Computed values

We ran PET-OMat-S (machine-learned potential) on monoclinic BaInZn (No. 12) (remark: doubtful: it relaxed to a cell whose proportions differ from the given one's by over 8%) and found that its E_form is -0.34 eV per atom.